Calculations on a Ga atom (bonded to 4 O; 3.72 Å from the defect) at an O vacancy (charge 0; the missing O was bonded to 1 Ga and 2 Zn; nearest metals Ga at 1.4 Å, Zn at 1.8 Å, Zn at 1.9 Å, Ga at 2.9 Å and Ga at 3.0 Å) in amorphous InGaZnO$_{4}$ quenched at 3 K/ps with DFT-r2SCAN (remark: not checked against measurements; a learned potential made the glass; with the core hole its sign may differ) yield a Ga 1s binding energy shift in the initial-state approximation, relative to the Ga mean in the pristine film of -0.07 eV and an initial-state gallium 1s core-electron binding energy minus that of the same atom without the defect of -0.01 eV.